## tetragonal diplatinum silicide, Zn replacing Pt (Zn_Pt), 12.5% Zn
r2SCAN-L results
density of states within about 0.4 eV of the Fermi level: 0.346 states/eV per atom

## Al6Cu3Ag [No. 156], Hg replacing Al (Hg_Al) (site 2 of 6), 1 in 18
TM results
density of states within about 0.4 eV of the Fermi level: 0.293 states/eV per atom

## Cu5Ag4 [No. 156], Au replacing Ag (Au_Ag) (site 3 of 4), 25% Au
rev-vdW-DF2 results
density of states within about 0.4 eV of the Fermi level: 0.296 states/eV per atom

## W3NbSe6Te2 [No. 6], Mo replacing W (Mo_W) (site 1 of 3), 1 in 6
HSE06 results
density of states within about 0.4 eV of the Fermi level: 0.196 states/eV per atom

## Pd2B [No. 58], Ni replacing Pd (Ni_Pd), 25% Ni
HSE12s results
density of states within about 0.4 eV of the Fermi level: 0.211 states/eV per atom

## Co9MoTa2 [No. 123]
HSEsol results
density of states within about 0.4 eV of the Fermi level: 0.474 states/eV per atom

## ZrTaIr6 [P4/mmm], neutral Zr-on-Ta antisite, 32-atom cell
PBEsol results
density of states within about 0.4 eV of the Fermi level: 0.600 states/eV per atom

## Pt9Ge5As [P21/m], middle pair
HSE06 results
density of states within about 0.4 eV of the Fermi level: 0.293 states/eV per atom